First-principles data

DFT (r2SCAN) gives Ca and Zr co-doped wurtzite AlN (16.7% and 16.7% of cation sites, respectively) ((0001) film at 0% biaxial strain, one quasi-random Al32Ca8Zr8N48 cell, uniform polarization reversal through the layered hexagonal structure) (remark: not checked against measurements) a ferroelectric switching energy barrier of 314.6 meV per formula unit, an energy offset of the reversed-polarization state from the starting state, without dopant migration of -15.2 meV per formula unit and a spontaneous polarization Ps (half the switched charge along c) of 111.2 μC/cm2. DFT (r2SCAN) predicts that Zn and Ti co-doped wurtzite AlN (16.7% and 16.7% of cation sites, respectively) ((0001) film at -2% biaxial strain, one quasi-random Al32Zn8Ti8N48 cell, uniform polarization reversal through the layered hexagonal structure) (remark: not checked against measurements) has a ferroelectric switching energy barrier of 483.3 meV per formula unit, an energy offset of the reversed-polarization state from the starting state, without dopant migration of -2.0 meV per formula unit and a spontaneous polarization Ps (half the switched charge along c) of 138.4 μC/cm2. r2SCAN+rVV10 gives Ca and Zr co-doped wurtzite AlN (8.33% and 8.33% of cation sites, respectively) ((0001) film at +1% biaxial strain, one quasi-random Al40Ca4Zr4N48 cell, lowest unconstrained path found for polarization reversal in 48 formula units) (remark: not checked against measurements) a ferroelectric switching energy barrier of 67.5 meV per formula unit. r2SCAN+rVV10 predicts that wurtzite GaN with Zn on 16.7% of the cation sites and Si on 16.7% of the cation sites ((0001) film at -2% biaxial strain, one quasi-random Ga32Zn8Si8N48 cell, lowest unconstrained path found for polarization reversal in 48 formula units) (remark: not checked against measurements) has a ferroelectric switching energy barrier of 121.2 meV per formula unit. DFT (PBEsol) gives Ca and Nb co-doped wurtzite GaN (16.7% and 8.33% of cation sites, respectively) (stress-free, one quasi-random Ga36Ca8Nb4N48 cell, lowest unconstrained path found for polarization reversal in 48 formula units) (remark: not checked against measurements) a ferroelectric switching energy barrier of 79.2 meV per formula unit. HSE06 on r2SCAN+rVV10 geometries predicts that Pca2₁ Hf0.25Zr0.75O2 with 6.25% Ca on cation sites, compensated by vacancies on 3.12% of O sites (stress-free, one quasi-random Zr23Hf7Ca2O62 cell, uniform polarization reversal with oxygen crossing the cation planes, through Pbcm) (remark: not checked against measurements) has a ferroelectric switching energy barrier of 159.4 meV per formula unit. HSE06 on r2SCAN+rVV10 geometries predicts that yttrium-doped wurtzite AlN (8.33% of cation sites) ((0001) film at -3% biaxial strain, one quasi-random Al44Y4N48 cell, lowest unconstrained path found for polarization reversal in 48 formula units) (remark: not checked against measurements) has a ferroelectric switching energy barrier of 72.2 meV per formula unit. DFT (PBEsol) gives polar orthorhombic (Pca21) HfO2 with In on 6.25% of the cation sites and compensating vacancies on 1.56% of the O sites ((111) film at -2% biaxial strain, one quasi-random Hf30In2O63 cell, uniform polarization reversal through the tetragonal structure) (remark: not checked against measurements; the tetragonal structure is distorted) a ferroelectric switching energy barrier of 45.1 meV per formula unit, an energy offset of the reversed-polarization state from the starting state, without dopant migration of 5.2 meV per formula unit and a spontaneous polarization Ps (half the switched charge along c) of 53.3 μC/cm2. DFT (PBEsol) gives wurtzite AlN with Mg on 12.5% of the cation sites and compensating vacancies on 4.17% of the N sites (stress-free, one quasi-random Al42Mg6N46 cell, lowest unconstrained path found for polarization reversal in 48 formula units) (remark: not checked against measurements) a ferroelectric switching energy barrier of 70.5 meV per formula unit. r2SCAN+rVV10 gives Li and Ga co-doped wurtzite ZnO (25% and 25% of cation sites, respectively) (stress-free, one quasi-random Zn24Li12Ga12O48 cell, lowest unconstrained path found for polarization reversal in 48 formula units) (remark: not checked against measurements) a ferroelectric switching energy barrier of 46.9 meV per formula unit. DFT-LDA gives Pca2₁ Hf0.5Zr0.5O2 with 12.5% Gd on cation sites, compensated by vacancies on 3.12% of O sites ((001) film at +2% biaxial strain, one quasi-random Hf14Zr14Gd4O62 cell, uniform polarization reversal with oxygen crossing the cation planes, through Pbcm) (remark: not checked against measurements) a ferroelectric switching energy barrier of 161.4 meV per formula unit, an energy offset of the reversed-polarization state from the starting state, without dopant migration of 24.0 meV per formula unit and a spontaneous polarization Ps (half the switched charge along c) of 69.1 μC/cm2. DFT (r2SCAN) predicts that Mg and Hf co-doped wurtzite GaN (16.7% and 16.7% of cation sites, respectively) ((0001) film at -2% biaxial strain, one quasi-random Ga32Mg8Hf8N48 cell, uniform polarization reversal through the layered hexagonal structure) (remark: not checked against measurements) has a ferroelectric switching energy barrier of 455.9 meV per formula unit, an energy offset of the reversed-polarization state from the starting state, without dopant migration of -1.1 meV per formula unit and a spontaneous polarization Ps (half the switched charge along c) of 129.8 μC/cm2. r2SCAN+rVV10 gives wurtzite ZnS with Mg on 8.33% of the cation sites (stress-free, one quasi-random Zn44Mg4S48 cell, uniform polarization reversal through the layered hexagonal structure) (remark: not checked against measurements) a ferroelectric switching energy barrier of 323.6 meV per formula unit and an energy offset of the reversed-polarization state from the starting state, without dopant migration of 0.0 meV per formula unit. r2SCAN+rVV10 gives Pca2₁ ZrO2 with 6.25% Lu on cation sites, compensated by vacancies on 1.56% of O sites ((001) film at -2% biaxial strain, one quasi-random Zr30Lu2O63 cell, uniform polarization reversal with oxygen crossing the cation planes, through Pbcm) (remark: not checked against measurements) a ferroelectric switching energy barrier of 122.0 meV per formula unit, an energy offset of the reversed-polarization state from the starting state, without dopant migration of 1.5 meV per formula unit and a spontaneous polarization Ps (half the switched charge along c) of 65.3 μC/cm2. r2SCAN+rVV10 predicts that Pca2₁ HfO2 with 6.25% Gd on cation sites, compensated by vacancies on 1.56% of O sites ((001) film at -3% biaxial strain, one quasi-random Hf30Gd2O63 cell, uniform polarization reversal through the tetragonal structure) (remark: not checked against measurements) has a ferroelectric switching energy barrier of 74.5 meV per formula unit, an energy offset of the reversed-polarization state from the starting state, without dopant migration of 30.3 meV per formula unit and a spontaneous polarization Ps (half the switched charge along c) of 57.2 μC/cm2. r2SCAN+rVV10 predicts that polar orthorhombic (Pca21) Hf0.5Zr0.5O2 with Sr on 3.12% of the cation sites and compensating vacancies on 1.56% of the O sites ((111) film at +2% biaxial strain, one quasi-random Zr16Hf15SrO63 cell, lowest unconstrained path found for polarization reversal in 32 formula units) (remark: not checked against measurements) has a ferroelectric switching energy barrier of 22.8 meV per formula unit.